Computed values

Task: estimate the SG4 result for a (100) slab of In2CuPd8 (about 13 Å thick, orientation given in the ordered crystal's axes, with silver in place of the outermost indium).
Answer: vacuum work function 4.57 eV

Task: estimate the BEEF-vdW result for the (110) surface of Fe7Ga3 (C2/m) (10.5 Å film) (remark: doubtful: it includes the strain energy of another functional's geometry).
Answer: E_surf 2.11 J m-2

Q: What does PET-OMat-S (machine-learned potential) give for a neutral titanium-on-aluminum antisite defect in AlMn2Ti (P4/mmm) (vs. pure elements, 32 atoms/cell)?
A: The E_f is 0.25 eV.

Q: What does LDA give for the rutile vanadium(IV) oxide (101) surface (11.9 Å thick layer)?
A: The total magnetic moment per atom is 0.25 Bohr magnetons per atom.

Q: What does HSE06 give for the Ga3RuZr2 (10-10) surface (P6_3/mmc) (9.0 Å thick layer)?
A: The N(E) within ~0.2 eV of EF is 0.617 states/eV per atom.

Task: estimate the LDA result for BiSbWO6 (Cm) (remark: doubtful: it includes the strain energy of another functional's geometry).
Answer: energy of mixing ΔE_mix (reference states: Bi2WO6 and Sb2WO6, both in space group C2/m) -5.000 meV atom⁻¹

Task: estimate the PBEsol result for Co3Si (I4/mmm).
Answer: V/N 10.3 Å^3/atom

Q: What does LDA give for La6GeTe3S2 (C2/m)?
A: The N(E) within ~0.4 eV of EF is 0.429 states/eV per atom.

Q: What does r2SCAN+rVV10 give for a neutral Ru vacancy in Cs2RuCl5Br (I4mm) (36-atom cell)?
A: The N(E) within ~0.4 eV of EF is 0.295 states/eV per atom, the spin polarization near EF is -86.92 %, the total spin moment per cell is 6 Bohr magnetons and the highest spin magnetic moment among all atomic sites is 1.587 Bohr magnetons.

Task: estimate the r²SCAN result for gold replacing cobalt (12-fold site) in Co7Ti4Ge3Si3 (R3m) (substitution level 1/14).
Answer: energy of substitution 1.78 eV

Task: estimate the SevenNet-l3i5 (machine-learned potential) result for scandium replacing ytterbium (20-fold site) in Al2CuYb (C2/m) (substitution level 1/9).
Answer: energy of substitution 0.16 eV

Task: estimate the HSE06 result for a (001) slab of PtNi (~8 Å thick, outermost Ni replaced by Ru).
Answer: calculated energy band gap 0.00 eV

Q: What does HSEsol give for the neutral chromium vacancy (14-fold site) in RuCr8 (I4/mmm) (supercell of 27 atoms)?
A: The N(E) within ~0.4 eV of EF is 0.553 states/eV per atom.

Task: estimate the optB88-vdW result for zirconium replacing tin in stannite copper zinc tin selenide (substitution level 1/5) (remark: doubtful: it includes the strain energy of another functional's geometry).
Answer: energy of substitution -2.01 eV

Task: estimate the WC result for the CuAg3 (110) surface (P4/mmm) (4.0 Å thick layer).
Answer: E_surf 1.41 J m-2

Q: What does HLE16 give for carbon replacing nitrogen in SbN2F5 (Immm) (substitution level 1/8)?
A: The total spin moment per cell is 0.994 Bohr magnetons and the highest spin magnetic moment among all atomic sites is 0.883 Bohr magnetons.

Q: What does MS0 give for tungsten replacing titanium in AuTi3H3 (Pm-3n) (substitution level 1/12)?
A: The N(E) within ~0.4 eV of EF is 0.470 states/eV per atom.

Q: What does LDA give for a sheet of Ga3TeSeS (Cm) (2 layers)?
A: The directionally averaged hole effective mass (harmonic mean) is 0.211 m0.

Task: estimate the r²SCAN result for a (10-11) film of AlB2 (about 10 Å thick, with Ti for the outermost Al).
Answer: calculated energy band gap 0.00 eV

Q: What does HSE06 give for the neutral zinc vacancy in ZnCuAuRh (F-43m) (supercell of 32 atoms)?
A: The N(E) within ~0.4 eV of EF is 0.244 states/eV per atom.

Q: What does HSEsol give for the (110) surface of CrMnAl2 (P4mm) (4.1 Å film)?
A: The total magnetic moment per atom is 2.01 Bohr magnetons per atom.

Q: What does MACE-MPA-0 (machine-learned potential) give for the BiZrHf (110) surface (I4mm) (5.3 Å thick layer)?
A: The E_surf is 0.90 J m-2.

Q: What does r²SCAN give for Sc2YN3 (P-3m1)?
A: The lattice constant a is 3.284 angstrom and the lattice constant c is 8.042 angstrom.

Task: estimate the r²SCAN result for Cd substituting for Zr in ZrO2 (P42/nmc) (1 in 16).
Answer: lattice constant a 3.616 angstrom, lattice constant c 5.227 angstrom, ⟨d⟩ from the doped site to its 4 NNs 2.190 angstrom and volume change per atom 0.805 %

Task: estimate the MACE-MPA-0+D3(BJ) (machine-learned potential) result for Sb substituting for Zn in MgCd2ZnTe4 (Pm) (1 in 4).
Answer: energy of substitution 1.79 eV

Task: estimate the rVV10 result for a 2D slab of Zr3S5Te (P31m) (2-layer) (remark: doubtful).
Answer: CBM depth below vacuum 5.25 eV

Q: What does SevenNet-0 (machine-learned potential) give for Fe3In2Si3 (P-1)?
A: The incompressibility is 149 GPa.

Task: estimate the r²SCAN result for the neutral tellurium vacancy in SrBaTe2 (R-3m) (supercell of 28 atoms) (remark: doubtful: the moment doesn't fit the electron count, so bands are partly filled on this k-mesh).
Answer: total spin moment per cell 0.750 Bohr magnetons and highest spin magnetic moment among all atomic sites 0.021 Bohr magnetons

Q: What does r²SCAN give for Ti substituting for In (3-fold site) in In3Se4 (R-3m) (1 in 12) (remark: doubtful: it includes the strain energy of another functional's geometry)?
A: The energy of substitution is -1.08 eV.

Q: What does HSE06 give for Si2GeSn (Fmm2)?
A: The calculated energy band gap is 0.39 eV.

Task: estimate the PBEsol result for Fe substituting for Pt (site 3 of 3) in TiVPt3Si5 (P3m1) (1 in 9).
Answer: energy of substitution -0.37 eV

Task: estimate the r²SCAN result for Cu substituting for Pd (8-fold site) in Ti3Pd4 (R-3) (1 in 16).
Answer: N(E) within ~0.4 eV of EF 0.956 states/eV per atom